Calculated properties

Crystal & Case & Theory & Remark & Result \\
\hline
gas-phase reaction AsH2(NMe2) → AsH3 + MeN=CH2 & - & CCSD(T)//PBE0-D3(BJ) & not checked against measurements & molar enthalpy of reaction, Δ_rH_m, at 298 K 58.2 kJ/mol \\
Hf filling a single Ni vacancy 0.7 Å beneath the δ-Ni$_{2}$Si(100) surface with Ni termination & crystal axes b, a, c in order of increasing length & RPBE on rescaled rev-vdW-DF2 geometries & the same calculation in rev-vdW-DF2 missed its lab check on pure metals; the clean slab may be magnetic & E$_{sub}$ (Hf from Hf(s), Ni to FM Ni(s)) 0.63 eV \\